First-principles data

Formula  Functional  Remark  Reaction threshold energy from thermochemistry at 0 K [eV]
gas-phase DEA reaction BClBr2 + e⁻ → BBr2⁻ + Cl  B2GP-PLYP-D3(BJ)//ωB97X-D3(BJ)  not checked against measurements  3.47